Simulation summary

DFT (LDA) gives monoclinic SnTe2 (No. 14) a mean atomic volume of 34 Å3/atom.
PET-OMAD-S (machine-learned potential) gives AgMg2AlSe4 (I-42m) a lowest q = 0 optical phonon frequency ν_opt (minus sign if imaginary) of 45.56 1/cm, an orientation-averaged phonon thermal conductivity at 300 K of 2.518 W/(m K), a phonon thermal conductivity perpendicular to the c-axis at 300 K of 2.542 W/(m K), a c-axis κ_lat at 300 K of 2.470 W/(m K) and an average κ_L at 300 K (isotopically pure) of 2.547 W/(m K).
PET-OMat-S (machine-learned potential) gives cubic Nb2CrMn (No. 225) (-1% uniaxial strain along [001]) a mean atomic volume of 15 Å3/atom.
DFT (PBEsol) predicts that tetragonal Au2AgIn (No. 123) has an average DOS within approximately ±0.2 eV of the Fermi level of 0.275 states/eV per atom, a mean Fermi velocity ⟨v_F⟩ of 11.81 10⁵ m/s, a VRH shear modulus G of 19.63 GPa, a Hill-averaged Young's modulus of 55.97 GPa, a Drude ħω_p (rms average over x, y and z) of 8.056 eV and an in-plane Drude plasma frequency of 8.085 eV.